Computed values

| Compound | Case | Theory | Remark | Binding energy (positive if bound) relative to 3 free H atoms (Fermi level at the CBM of 4H-SiC) [eV] |
|---|---|---|---|---|
| Si vacancy with added 3 H near the interface of nitrided SiO2 on 4H-SiC(11-20) | distance 2.2 Å from interface 1 into 4H-SiC | DFT (r2SCAN) | one site in one model; a nearby site is lower; a lower state of another sort isn't counted; not checked against measurements | 11.65 |